Ge2SeTe, sheet, two layers, turned 180°, Se over Te by rev-vdW-DF2 → computed band gap 0.00 eV